Calculated properties

When CaN2Br2 (C2/m, No. 12) is calculated with r2SCAN+rVV10, the E_form is -1.39 eV atom⁻¹. When Rb4RhTeCl12 (P4/mmm, No. 123) is calculated with r²SCAN, the molecular-field ordering temperature is 47 K, the Weiss temperature θW is 47 K and the magnon band width is 67 meV. When YMnIr (Imma, No. 74) is calculated with r²SCAN, the volume is 17.9 Å^3/atom. We ran r²SCAN on La6AgGa5 (Immm, No. 71) and found that its width of the hyperbolic frequency range is 0.00 eV and its average interband ε₂ between 800 and 2500 nm is 41. We ran HSE on EuCuScSeS2 (Cmcm, No. 63) and found that its theoretical direct gap Eg^dir is 1.28 eV. When Cs2Li2SrBr6 (C2/m) is calculated with r2SCAN+rVV10, the volume is 36.5 Å^3/atom. We ran r²SCAN on La2Sc4Sn3O2 (I4/mmm, No. 139) and found that its real part ε1 of the complex permittivity for 633 nm light is 6.0 and its imaginary part of the dielectric constant at a wavelength of 633 nm is 14. We ran r²SCAN on FePt2Al4 (R-3m, No. 166) and found that its magnitude of ms(Fe) with SOC is 2.26 μ_B. When FrMnTe2 (C2/c, No. 15) is calculated with r2SCAN+rVV10, the magnetic moment per atom is 1.00 μ_B/atom. When PtAg3 (Pm-3m, No. 221) is calculated with r²SCAN, the compression modulus is 137 GPa. We ran r²SCAN on lithium scandium tetrafluoride (I4_1/a, No. 88) and found that its compression modulus is 101 GPa. We ran r²SCAN on Ca2Au2Hg3 (Cmmm, No. 65) and found that its interband imaginary permittivity ε″ at 0.5 eV is 69, its interband imaginary permittivity ε″ at 0.75 eV is 42, its interband imaginary permittivity ε″ at 1 eV is 41, its interband imaginary permittivity ε″ at 1.25 eV is 27, its interband imaginary permittivity ε″ at 1.5 eV is 27 and its interband imaginary permittivity ε″ at 2 eV is 17.